{"formula": "2H beta-gallium selenide", "case": "+1% isotropic strain within the (0001) plane", "xc": "PBE+D3(BJ)", "lowest optical phonon at the zone centre (negative if imaginary) [cm⁻¹]": 17.48}
{"formula": "trigonal CrMnP2", "sg": "No. 164", "xc": "PET-OMat-S (machine-learned potential)", "lowest optical phonon at the zone centre (negative if imaginary) [cm⁻¹]": 211.8}